ordered Hf0.5Zr0.5O2 [P2_1], Al_Hf, ordered phase of the alloy
functional: HSE06
nearest-neighbour distance dNN of Al (neighbour: O), charge +1: 1.82 Å
aluminum displacement from the lattice site in the +1 charge state: 0.45 Å
nearest-neighbour distance dNN of Al (neighbour: O), charge -1: 1.90 Å
aluminum displacement from the lattice site in the -1 charge state: 0.27 Å